compound	symmetry	system	theory	remark	substitutional energy [eV]
O7 Sn2 Sr3	Cmcm	Nb incorporated on the Sn sublattice (NbSn), 1 of 4 replaced	r2SCAN	-	-2.65
C1 N3 Nb2 Ti2	Pmmm	vanadium incorporated on the Ti sublattice (next to 6 N), 1 of 8 replaced	LDA	doubtful: it includes the strain energy of another functional's geometry	1.82
rock-salt ScP	-	Hf incorporated on the Sc sublattice (HfSc), 1 of 16 replaced	PBEsol	-	-0.01
Al1 Ga2 In1 O6	R3	Sn incorporated on the In sublattice (SnIn), 1 of 4 replaced	PET-OMat-S (machine-learned potential)	-	0.97